Calculated properties

r²SCAN gives TaCrAl [Imma, orthorhombic] a mean Bader basin volume (Ta) of 18.1 Å³, a mean Bader basin volume (Cr) of 17.2 Å³ and a mean Bader basin volume (Al) of 9.9 Å³. r²SCAN gives ScNiAl$_{4}$ [Pmma, orthorhombic] a mean Bader basin volume (Sc) of 12.5 Å³, a mean Bader basin volume (Ni) of 29.5 Å³ and a mean Bader basin volume (Al) of 13.5 Å³.